DFT results

Task: estimate the HSE result for the neutral Nb_Pt defect (site 4 of 4) in Zr2NbPt9 in P4/mmm (24-atom supercell, elemental reference states) (remark: doubtful: it includes the strain energy of another functional's geometry).
Answer: defect formation enthalpy ΔHf 0.3 eV

Q: What does PBEsol+SOC give for CoIr3 in Pm-3m?
A: The electronic DOS in a window of about ±0.4 eV centered on the Fermi energy is 1.377 states/eV per atom.

Task: estimate the rMS-RPBEl result for MnFe4 in Fmmm (remark: doubtful: it includes the strain energy of another functional's geometry).
Answer: E_f 0.1 eV atom⁻¹

Q: What does HSE give for a (100)-oriented surface of La3Ni2Ge2 in Immm (t_film = 4.3 Å)?
A: The calculated band gap is 0.0 eV.

Q: What does r2SCAN+rVV10 give for Si substituting for Ge (site 2 of 2) in Fe15GaGe4 in P4/mmm (25% Si)?
A: The electronic DOS in a window of about ±0.4 eV centered on the Fermi energy is 0.470 states/eV per atom, the spin polarisation near the Fermi level is -4.11 %, the M_tot per cell is 38.09 μB and the maximum atom-resolved spin moment is 2.732 μB.

Task: estimate the HSE result for MgCo2P2 in Fmmm.
Answer: calculated band gap 0.0 eV

Q: What does PBEsol+D3(BJ) give for the In_Zn defect (site 1 of 2) in Mg4Zn3O7 in R-3m (with 16.7% indium) (remark: doubtful)?
A: The M_tot per cell is 0.152 μB and the maximum atom-resolved spin moment is 0.053 μB.

Task: estimate the MACE-MPA-0 (machine-learned potential) result for the neutral V_Bi defect in SrAuBi in P63mc (24-atom supercell, elemental reference states).
Answer: defect formation enthalpy ΔHf 1.6 eV

Q: What does r²SCAN give for a (10-10)-oriented surface of PdNiSn in P-62m (t_film = 12.2 Å)?
A: The average nearest-neighbour interatomic distance is 2.582 Å, the geometric slab thickness excluding atomic radii is 10.50 Å and the minimum nearest-neighbour distance is 2.520 Å.

Task: estimate the HSE result for Hf2VTa2C5 in Cm.
Answer: electronic DOS in a window of about ±0.4 eV centered on the Fermi energy 0.246 states/eV per atom

Task: estimate the PET-MAD-S 1.6 (machine-learned potential) result for a neutral Pt vacancy (site 4 of 4) in Nb2Pt9Au in P4/mmm (24-atom cell, from the pure elements).
Answer: defect formation enthalpy ΔHf 1.8 eV

Task: estimate the PET-OMAD-S (machine-learned potential) result for the neutral V_Ag defect (8-fold site) in SrAg4 in I4/mmm (25-site supercell, μ_Ag at the Ag-rich limit).
Answer: defect formation enthalpy ΔHf 0.5 eV

Task: estimate the HSE result for the neutral O_i defect in hexagonal LaH3O3 in P63/m (periodic cell with 28 atoms).
Answer: maximum atomic displacement in the host lattice 1.029 Å

Q: What does HSE give for the neutral V_Te defect (next to 1 Mo and 2 Zr) in a sheet of ZrMo2Se4Te2 (periodic cell with 27 atoms) (remark: doubtful)?
A: The vacuum work function is 5.0 eV.

Q: What does mBJ give for the Mn_Al defect in alpha-aluminum(III) oxide in R-3c (1-in-16 replacement)?
A: The calculated largest energy gap near the Fermi level is 1.961 eV and the calculated highest occupied to lowest unoccupied eigenvalue gap is 1.907 eV.
Experiment gives undoped Al2O3 (α (sapphire), R-3c) a band gap of 8.8 eV.

Task: estimate the HSE result for a neutral Ba vacancy in Ba2SrReO6 in C2/m (30-atom cell, from the pure elements) (remark: doubtful: it includes the strain energy of another functional's geometry).
Answer: defect formation enthalpy ΔHf 2.7 eV

Q: What does HSE give for the (10-10) surface of Ba6PtNi in P-31c (13.2 Å film)?
A: The vacuum work function is 2.3 eV.

Q: What does r²SCAN give for a (001)-oriented surface of Ti2IrO5 in C2/m (t_film = 9.7 Å)?
A: The maximum atom-resolved spin moment is 0.592 μB.

Task: estimate the r²SCAN result for the (11-20) surface of HgGeSe in P3m1 (3.9 Å film).
Answer: calculated lowest direct bandgap 1.483 eV

Task: estimate the rigid-ion Morse (force field) result for BaCa3O4 in Pm-3m.
Answer: K0 88 GPa

Task: estimate the rev-vdW-DF2 result for a (110)-oriented surface of TiNbWAl in P4mm (t_film = 11.5 Å) (remark: doubtful: it includes the strain energy of another functional's geometry).
Answer: surface energy 2.5 J/m2

Q: What does HSE give for a (11-20)-oriented surface of BaSrPt2Ga2 in P-3m1 (t_film = 8.7 Å)?
A: The calculated band gap is 0.0 eV.

Task: estimate the r²SCAN result for Ti8Pb3SiN4 in R-3m.
Answer: electronic DOS in a window of about ±0.4 eV centered on the Fermi energy 0.643 states/eV per atom and energy of mixing ΔE_mix (reference states: Ti2PbN and Ti2SiN, both in space group R-3m) 34.37 meV/atom

Q: What does HSE give for FePd4 in I4/m?
A: The calculated band gap is 0.0 eV.

Q: What does GGA-PBEsol give for Hg substituting for Ga (3-fold site) in SrGa6 in P4/mmm (1 in 24)?
A: The energy of substitution is 0.1 eV.

Task: estimate the r²SCAN result for the neutral V_Zn defect (site 2 of 3) in Sr2Pd4Zn5 in Fmmm (periodic cell with 33 atoms).
Answer: mean radial displacement of the defect's first coordination shell (positive outward) -0.005 Å and maximum atomic displacement in the host lattice 0.081 Å

Q: What does HSE give for the neutral V_Sr defect in Sr2Zn7In in P-4m2 (30-atom supercell, elemental reference states) (remark: doubtful: it includes the strain energy of another functional's geometry)?
A: The defect formation enthalpy ΔHf is 3.0 eV.

Task: estimate the MS2 result for the neutral V_Hf defect in HfTi3P2 in I4mm (periodic cell with 30 atoms).
Answer: electronic DOS in a window of about ±0.4 eV centered on the Fermi energy 0.686 states/eV per atom

Q: What does HISS give for a (001)-oriented surface of Ti4CrN5 in I4/mmm (t_film = 10.4 Å) (remark: not the ground state)?
A: The electronic DOS in a window of about ±0.2 eV centered on the Fermi energy is 0.339 states/eV per atom, the spin polarisation near the Fermi level is 3.48 % and the maximum atom-resolved spin moment is 2.611 μB.

Q: What does GGA-PBEsol give for a (10-10)-oriented surface of Pd6SnTe2 in P-62m (t_film = 19.3 Å)?
A: The vacuum work function is 4.6 eV.

Q: What does GGA-PBEsol give for a (11-20) film of AuBi2As (about 10 Å thick (on the ordered crystal's own axes))?
A: The vacuum work function is 4.4 eV.

Task: estimate the PET-OMat-S (machine-learned potential) result for Ir substituting for Rh in CrRh2Se4 in P-1 (1 in 8).
Answer: energy of substitution 0.6 eV